DFT results

Crystal & Symmetry & Theory & Remark & E$_f$ [eV/atom] \\
\hline
tetragonal HgZnTe$_2$ & No. 122 & r2SCAN meta-GGA & - & -0.38 \\
rhombohedral As$_4$Se$_3$ & No. 166 & vdW-DF-cx & - & -0.10 \\
orthorhombic MgSbS & No. 31 & AM05 & doubtful: it includes the strain energy of another functional's geometry & -0.52 \\
tetragonal V$_2$Ir$_3$Sn & No. 123 & r²SCAN+SOC & - & -0.29 \\
HfSiS4 & I41/amd & MACE-MPA-0 (machine-learned potential) & - & -0.97 \\
tetragonal LaNiP & No. 109 & r2SCAN meta-GGA & - & -1.27 \\
cubic Ba$_2$HfPdO$_6$ & No. 225 & DFT-LDA & doubtful: it includes the strain energy of another functional's geometry & -2.77 \\
monoclinic K$_3$MgCdBiO$_6$ & No. 5 & r2SCAN meta-GGA & - & -1.67 \\